1. rhombohedral AlB<sub>3</sub>N<sub>4</sub> in No. 160, (11-20) face, 5.4 Å film: r²SCAN ionization energy 5.65 eV
2. 413 MAX phase AlN<sub>3</sub>Ti<sub>4</sub>: HSEsol computed gap between the highest occupied and lowest unoccupied levels 0.000 eV
3. MgZrZnSn in P-1: GGA-PBEsol θ<sub>D</sub> from the mean sound velocity 366.5 K
4. alpha-gallium nitride: r²SCAN (remark: doubtful) absorption index k at 193 nm 1.057